{"formula": "lone Co adatom on the Ta-alloyed Ru(0001) surface, with Ta in 25% of top-layer sites", "xc": "r2SCAN+rVV10", "remark": "the added element's arrangement is assumed", "distance to the nearest Ru atom (at the easiest hop's saddle) [Å]": 2.31, "height above the clean surface's outermost atom (at the easiest hop's saddle) [Å]": 1.90, "Bader charge (at the easiest hop's saddle) [e]": 0.06, "magnitude of its Hirshfeld spin moment (at the easiest hop's saddle) [μB]": 2.09}